DFT results

compound & case & theory & shortest O_ads–Rh_surf bond distance [Å] & shortest C_ads–Rh_surf bond distance [Å] & largest-magnitude change in C-O bond length on adsorption (signed) [Å] \\
\hline
CO2 on an otherwise clean Rh(111) surface & intact molecule, surface coverage 1.01 nm^-2 & r²SCAN+rVV10 & 2.08 & 2.04 & 0.106 \\